[HSE06] In2SnTeO8 (Cmmm), at 2 GPa: computed minimum direct band gap = 2.656 eV
[HSE03] trigonal Ba3GeSn2O9 (P-3m1, #164): computed minimum direct band gap = 2.083 eV